1. orthorhombic Y-Pt-Ga compound Y$_{3}$Pt$_{2}$Ga$_{7}$ in Cmmm: r2SCAN unscreened plasma energy of free electrons 4.41 eV, least unscreened plasma energy over polarisations 2.58 eV, lowest plasmon 14.25 eV, plasmonic quality −ε1/ε2 at 633 nm 0.31, sunlight absorbed by an opaque piece 38 %, daylight through a 10 nm film 24 %
2. ErNi3Al9 in R32: r2SCAN unscreened plasma energy of free electrons 3.43 eV, least unscreened plasma energy over polarisations 3.22 eV, lowest plasmon 16.37 eV, sunlight absorbed by an opaque piece 48 %, daylight through a 10 nm film 18 %, width of hyperbolic range 0.00 eV
3. orthorhombic Ca-Mg-Ag compound CaMg$_{7}$Ag$_{5}$ in Imm2: r2SCAN unscreened plasma energy of free electrons 5.22 eV, least unscreened plasma energy over polarisations 4.83 eV, lowest plasmon 9.19 eV, plasmonic quality −ε1/ε2 at 633 nm 2.8, sunlight absorbed by an opaque piece 16 %, daylight through a 10 nm film 41 %
4. Mg4In3Ga3 in I-43d: r2SCAN unscreened plasma energy of free electrons 4.10 eV, lowest plasmon 12.13 eV, plasmonic quality −ε1/ε2 at 633 nm 1.1, sunlight absorbed by an opaque piece 20 %, daylight through a 10 nm film 11 %, mean interband ε2 from 800 to 2500 nm 91
5. Nb3V8Al in P3m1: r2SCAN unscreened plasma energy of free electrons 2.69 eV, least unscreened plasma energy over polarisations 1.55 eV, lowest plasmon 19.74 eV, plasmonic quality −ε1/ε2 at 633 nm 0.01, sunlight absorbed by an opaque piece 36 %, daylight through a 10 nm film 14 %
6. monoclinic Y$_{6}$As$_{5}$Se in C2/m: r2SCAN unscreened plasma energy of free electrons 3.36 eV, lowest plasmon 1.01 eV, width of clear window above plasmon 0.52 eV, sunlight absorbed by an opaque piece 65 %, daylight through a 10 nm film 43 %, width of hyperbolic range 0.00 eV
7. tetragonal V-Cu compound VCu$_{2}$ in I4/mmm: r2SCAN unscreened plasma energy of free electrons 5.12 eV, lowest plasmon 13.01 eV, plasmonic quality −ε1/ε2 at 633 nm 0.06, sunlight absorbed by an opaque piece 39 %, daylight through a 10 nm film 23 %, mean interband ε2 from 800 to 2500 nm 32
8. orthorhombic Mg-Ru-Ir compound Mg$_{8}$RuIr$_{2}$ in Immm: r2SCAN unscreened plasma energy of free electrons 3.68 eV, least unscreened plasma energy over polarisations 2.92 eV, lowest plasmon 13.18 eV, plasmonic quality −ε1/ε2 at 633 nm 0.07, sunlight absorbed by an opaque piece 41 %, daylight through a 10 nm film 22 %
9. orthorhombic Y-Ag-Ga compound Y$_{2}$Ag$_{2}$Ga$_{3}$ in Cmcm: r2SCAN unscreened plasma energy of free electrons 3.43 eV, least unscreened plasma energy over polarisations 2.82 eV, lowest plasmon 13.12 eV, sunlight absorbed by an opaque piece 45 %, daylight through a 10 nm film 29 %, width of hyperbolic range 0.00 eV
10. rhombohedral lanthanum platinum phosphide (La$_{2}$PtP) in R-3m: r2SCAN+rVV10 unscreened plasma energy of free electrons 3.53 eV, least unscreened plasma energy over polarisations 3.21 eV, lowest plasmon 1.39 eV, width of clear window above plasmon 0.00 eV, sunlight absorbed by an opaque piece 59 %, daylight through a 10 nm film 36 %
11. CrPdP in P-62m: r2SCAN unscreened plasma energy of free electrons 2.49 eV, least unscreened plasma energy over polarisations 2.22 eV, lowest plasmon 18.69 eV, sunlight absorbed by an opaque piece 50 %, daylight through a 10 nm film 24 %, width of hyperbolic range 0.00 eV
12. BaPd2InSb in P4/nmm: r2SCAN unscreened plasma energy of free electrons 4.26 eV, least unscreened plasma energy over polarisations 3.79 eV, lowest plasmon 11.49 eV, plasmonic quality −ε1/ε2 at 633 nm 0.82, sunlight absorbed by an opaque piece 40 %, daylight through a 10 nm film 52 %